Simulation summary

DFT (r2SCAN) run on V2P [Pnma] finished: plasma energy (a) = 4.0 eV, plasma energy (b) = 3.5 eV, plasma energy (c) = 3.5 eV
DFT-PBEsol run on Gd1 Ge2 Ru2 [I4/mmm] finished: plasma energy (carriers by spin, majority) = 3.3 eV, states at Fermi level (carriers by spin, majority) = 0.29 per eV per atom, electron phonon coupling lambda (carriers by spin, majority) = 0.32, transport electron phonon coupling (carriers by spin, majority) = 0.36, plasma energy (carriers by spin, minority) = 2.6 eV, states at Fermi level (carriers by spin, minority) = 0.31 per eV per atom
DFT (r2SCAN) run on SrCu2Si2 [I4/mmm] finished: plasma energy = 5.8 eV, root mean square Fermi speed = 0.85 ×10⁶ m/s, coupling weighted logarithmic mean phonon energy = 20 meV, coupling weighted root mean square phonon energy = 26 meV, lambda times mean square phonon energy = 210 meV², phonon energy below which half of lambda lies = 19 meV
DFT (r2SCAN) run on Cu1 Ge1 Zr1 [Pnma] finished: plasma energy = 3.1 eV, root mean square Fermi speed = 0.39 ×10⁶ m/s, coupling weighted logarithmic mean phonon energy = 18 meV, coupling weighted root mean square phonon energy = 20 meV, lambda times mean square phonon energy = 110 meV², phonon energy below which half of lambda lies = 18 meV
PBEsol with spin–orbit coupling run on dyscrasite (Ag3Sb) [Pmm2] finished: plasma energy (a) = 6.7 eV, plasma energy (b) = 6.8 eV, plasma energy (c) = 5.5 eV
DFT (r2SCAN) run on Cu2 Ge2 La1 [I4/mmm] finished: plasma energy (a) = 4.9 eV, plasma energy (c) = 5.4 eV
PBEsol with spin–orbit coupling run on YAu [Cmcm] finished: plasma energy (a) = 3.9 eV, plasma energy (b) = 3.2 eV, plasma energy (c) = 3.4 eV
PBEsol with spin–orbit coupling run on Hf1 Ta2 [P63/mmc] finished: plasma energy = 2.9 eV, root mean square Fermi speed = 0.21 ×10⁶ m/s, coupling weighted logarithmic mean phonon energy = 11 meV, coupling weighted root mean square phonon energy = 12 meV, lambda times mean square phonon energy = 110 meV², phonon energy below which half of lambda lies = 12 meV
DFT (r2SCAN) run on Ca3 La1 Mg8 [R3m] finished: plasma energy = 3.2 eV, root mean square Fermi speed = 0.42 ×10⁶ m/s, coupling weighted logarithmic mean phonon energy = 15 meV, coupling weighted root mean square phonon energy = 18 meV, lambda times mean square phonon energy = 91 meV², phonon energy below which half of lambda lies = 17 meV
DFT (r2SCAN) run on MgGa [I41/a] finished: plasma energy = 5.0 eV, root mean square Fermi speed = 0.79 ×10⁶ m/s, coupling weighted logarithmic mean phonon energy = 12 meV, coupling weighted root mean square phonon energy = 17 meV, lambda times mean square phonon energy = 150 meV², phonon energy below which half of lambda lies = 12 meV
DFT (r2SCAN) run on Al2 Ca1 Zn2 [I4/mmm] finished: plasma energy = 6.4 eV, root mean square Fermi speed = 0.94 ×10⁶ m/s, states of both spins at Fermi level = 0.33 per eV per atom, electron phonon coupling lambda = 0.32, transport electron phonon coupling = 0.31, phonon energy below which half of the transport coupling lies = 21 meV
DFT (r2SCAN) run on Ge2 Ni9 S2 [I-4m2] finished: plasma energy = 2.7 eV, root mean square Fermi speed = 0.25 ×10⁶ m/s, coupling weighted logarithmic mean phonon energy = 18 meV, coupling weighted root mean square phonon energy = 22 meV, lambda times mean square phonon energy = 170 meV², phonon energy below which half of lambda lies = 17 meV
DFT (r2SCAN) run on Ca1 Ga1 Sn1 [P63/mmc] finished: plasma energy = 1.7 eV, root mean square Fermi speed = 0.55 ×10⁶ m/s, states of both spins at Fermi level = 0.09 per eV per atom, electron phonon coupling lambda = 0.10, transport electron phonon coupling = 0.10, phonon energy below which half of the transport coupling lies = 11 meV
DFT (r2SCAN) run on Al2 B1 La1 Ru2 [P4/mmm] finished: plasma energy = 3.1 eV, root mean square Fermi speed = 0.43 ×10⁶ m/s, coupling weighted logarithmic mean phonon energy = 21 meV, coupling weighted root mean square phonon energy = 28 meV, lambda times mean square phonon energy = 180 meV², phonon energy below which half of lambda lies = 20 meV
DFT (r2SCAN) run on Si1 V7 [I4/mmm] finished: plasma energy = 3.8 eV, root mean square Fermi speed = 0.22 ×10⁶ m/s, coupling weighted logarithmic mean phonon energy = 20 meV, coupling weighted root mean square phonon energy = 23 meV, lambda times mean square phonon energy = 690 meV², phonon energy below which half of lambda lies = 20 meV
DFT (r2SCAN) run on π-Mg3FeAl9Si5 finished: plasma energy = 3.1 eV, root mean square Fermi speed = 0.51 ×10⁶ m/s, states of both spins at Fermi level = 0.23 per eV per atom, electron phonon coupling lambda = 0.44, transport electron phonon coupling = 0.45, phonon energy below which half of the transport coupling lies = 22 meV
DFT (r2SCAN) run on cubic Laves phase dysprosium dialuminide finished: plasma energy = 3.7 eV, root mean square Fermi speed = 0.38 ×10⁶ m/s, states of both spins at Fermi level = 0.72 per eV per atom, electron phonon coupling lambda = 0.49, transport electron phonon coupling = 0.49, phonon energy below which half of the transport coupling lies = 22 meV
PBEsol with spin–orbit coupling run on shandite-type Pd3Tl2S2 finished: plasma energy = 2.6 eV, root mean square Fermi speed = 0.35 ×10⁶ m/s, states of both spins at Fermi level = 0.42 per eV per atom, electron phonon coupling lambda = 0.35, transport electron phonon coupling = 0.37, phonon energy below which half of the transport coupling lies = 9.2 meV
PBEsol with spin–orbit coupling run on In1 Sb2 Te4 [R-3m] finished: plasma energy (a) = 3.8 eV, plasma energy (c) = 4.3 eV
DFT (r2SCAN) run on Pd2As [Cmc21] finished: plasma energy (a) = 3.0 eV, plasma energy (b) = 3.0 eV, plasma energy (c) = 2.9 eV
DFT (r2SCAN) run on Co1 Si2 Tm1 [Cmcm] finished: plasma energy = 4.9 eV, root mean square Fermi speed = 0.58 ×10⁶ m/s, states of both spins at Fermi level = 0.41 per eV per atom, electron phonon coupling lambda = 0.46, transport electron phonon coupling = 0.46, phonon energy below which half of the transport coupling lies = 18 meV
DFT (r2SCAN) run on Sc2HfAl9 [P4/mmm] finished: plasma energy (a) = 5.6 eV, plasma energy (c) = 5.5 eV
DFT (r2SCAN) run on Ga1 Pd1 Sc1 [Pnma] finished: plasma energy = 4.7 eV, root mean square Fermi speed = 0.56 ×10⁶ m/s, coupling weighted logarithmic mean phonon energy = 8.2 meV, coupling weighted root mean square phonon energy = 13 meV, lambda times mean square phonon energy = 110 meV², phonon energy below which half of lambda lies = 7.5 meV
DFT (r2SCAN) run on Ba3Zn2Si4 [C2/m] finished: plasma energy = 2.0 eV, root mean square Fermi speed = 0.39 ×10⁶ m/s, coupling weighted logarithmic mean phonon energy = 16 meV, coupling weighted root mean square phonon energy = 21 meV, lambda times mean square phonon energy = 120 meV², phonon energy below which half of lambda lies = 17 meV